Calculated properties

* F2 on the Si(100)-(2×1):F surface, one F on every dimer atom, molecular adsorbate, areal density 0.85 nm⁻²: RPBE-D3//r²SCAN+rVV10 (remark: not checked against measurements; at best metastable, as a reacted form is lower in r2SCAN+rVV10) adsorption energy E_ads (negative = exothermic) -0.05 eV
* amorphous ternary oxide containing indium and zinc in a mole ratio of 1 to 3, O atom (bonded to 1 In and 3 Zn; 2.49 Å from the defect) at an O vacancy (charge +2; the missing O was bonded to 2 In and 2 Zn; nearest metals In at 1.6 Å, Zn at 2.8 Å, In at 2.8 Å, Zn at 3.2 Å and Zn at 3.2 Å): HSE06 on r²SCAN geometries (remark: such values missed their lab check; a learned potential made the glass; includes a lasting rearrangement of the glass; the sign means little, as η is near 1) ¹⁷O quadrupole coupling constant (C_Q) -2.37 MHz
* amorphous-phase AlN, one H2 molecule, lowest-energy interstitial site of one cell, centre 2.25 Å from the nearest pristine host atom, shortest contact with the host H···N 2.01 Å, static configuration: r²SCAN+rVV10 (remark: a learned potential made the glass; for the intact gas, which may also react with the glass) highest harmonic frequency of the guest (host atoms fixed) 4150 cm-1, 2nd highest harmonic frequency of the guest (host atoms fixed) 790 cm-1, 3rd highest harmonic frequency from the guest-only partial Hessian 640 cm-1, harmonic wavenumber ν̃ of the 4th highest guest mode in a rigid glass matrix 580 cm-1, harmonic wavenumber ν̃ of the 5th highest guest mode in a rigid glass matrix 520 cm-1, harmonic wavenumber ν̃ of the 6th highest guest mode in a rigid glass matrix 450 cm-1
* WSi2 (C11b), (112)[1-10] symmetric tilt GB, Sb on Si site, in the boundary plane on an Si site, 1 solute per 0.82 nm²: r2SCAN (remark: not checked against measurements; the solute relaxes over 1 Å off that site) ΔE_seg from a substitutional site in bulk WSi2 (negative = attractive) -1.06 eV
* gas-phase reaction Al(N(CH3)2)Cl2 → Al(CH3NCH2)Cl2 + H: CCSD(T)//PBE0-D3(BJ) (remark: not checked against measurements) molar reaction enthalpy at 298 K 387.0 kJ/mol
* reaction C2* → 2 C* on Si-terminated ZrSi2(021) (axes c < a < b): harmonic transition-state theory on optB88-vdW//rev-vdW-DF2 (remark: the same calculation in rev-vdW-DF2 missed its lab check on barriers; a much lower path may exist) log10 k_fwd (s⁻¹) at 200 °C -9.7, log10 k_fwd (s⁻¹) at 300 °C -5.7, log10 k_fwd (s⁻¹) at 400 °C -3.0, log10(k_rev/s⁻¹) at 300 °C, per site at unit coverages -10.8
* β-Si3N4 (P63/m), Re on Si's site, net spin 0 μB at charge -3 and 1 μB at charge -4: r2SCAN (remark: one charge is never the lowest (negative U); an unsure charge correction; such values missed their lab check) Franck–Condon shift dFC in charge state -3, from the geometry of charge state -4 1.08 eV, HR factor, q = -3, starting at the q = -4 geometry 23, ħω_eff, charge state q = -3, along the -3/-4 configuration coordinate 41 meV, Franck–Condon shift dFC in charge state -4, from the geometry of charge state -3 1.16 eV, HR factor, q = -4, starting at the q = -3 geometry 20, ħω_eff, charge state q = -4, along the -3/-4 configuration coordinate 52 meV
* loss of one H atom from adsorbed NH3 to the Ru(0001) surface, leaving NH2* and H*: rev-vdW-DF2 (remark: not checked against measurements) ΔE_rxn (species adsorbed separately) -0.18 eV
* polar Pca2₁ phase of Hf0.5Zr0.5O2 with 9.38 cat.% Ce, σ = 0, Zr15Hf14Ce3O64 SQS (one configuration), homogeneous P reversal through P4_2/nmc: r2SCAN (remark: the same calculation in r2SCAN+rVV10 missed its lab check; real films switch at far lower fields) intrinsic Ec from the steepest slope of the path (forward) 10.7 MV/cm, homogeneous-switching coercive field from the path's steepest slope, backward 10.3 MV/cm
* regular Si atom (as a self-trapping site) near the interface of monoclinic HfO2(001) on amorphous SiO2, 0.6 Å from interface 1 in a-SiO2, coordinated by 4 O: HISS (remark: one site in one model; a metastable level in HSE06; the carrier is trapped on other atoms nearby; the same calculation in HSE06 missed its lab check) CTL (+2/+1) relative to the m-HfO2 VBM 1.89 eV, CTL (+1/0) relative to the m-HfO2 VBM 1.38 eV, CTL (0/-1) relative to the m-HfO2 VBM 6.42 eV
* GaN with dual cation substitution by Zn (4.17%) and Hf (4.17%) in the layered-hexagonal (h-BN-type) phase, layers held planar, zero stress, one Ga44Zn2Hf2N48 special quasirandom structure (SQS): HSE06 on r²SCAN+rVV10 geometries (remark: not checked against measurements) VBM relative to wurtzite, aligned at the anions 0.44 eV, shift of the conduction band minimum from its wurtzite-phase value, referenced to the anions -0.03 eV
* pristine W(110), ordered monolayer of the thiol C11H24OS (R-SH → RS* + ½ H2, R = 11-hydroxyundecyl), molecular coverage 4.72 nm⁻², 1 per periodic cell: rev-vdW-DF2 number of tail bonds in the gauche conformation 0 per cell, average number of molecule–surface bonds 3 per molecule, mean d(S_mol–W_surf) 2.48 Å
* CO adlayer on the Si-terminated Mo5Si3(110) surface, 1.01 nm² surface supercell: RPBE//rev-vdW-DF2 (remark: not checked against measurements; a forced packing, past saturation) average chemisorption or physisorption energy per adsorbate at 12.9 per nm², negative if bound -0.20 eV, average chemisorption or physisorption energy per adsorbate at 14.9 per nm², negative if bound 0.00 eV
* gas-phase reaction Si(CH3)3(N(CH3)2) + cyclo[OSiH2OSiH2] → Si(CH3)3(OSiH2OSiH2N(CH3)2), second reactant: a molecular model of a siloxane ring of two Si; surface modeled: silica: ωB97M-V//ωB97X-D3(BJ) (remark: not checked against measurements) enthalpy of activation at 298 K (singlet pathway, from separated reactants) 2.9 kJ/mol
* GaH2⁻ formation through loss of neutral NH3 in DEA to gaseous GaH2(NH3): PBE0-D3(BJ)//ωB97X-D3(BJ) (remark: not checked against measurements) Eth (thermochemical, 0 K) -0.40 eV
* loss of one H atom from adsorbed CH3CCHCCH to the Mo(321) surface, leaving CH2CCHCCH* and H*: r²SCAN+rVV10//rev-vdW-DF2 (remark: not checked against measurements) ΔE_rxn (species adsorbed separately) -0.27 eV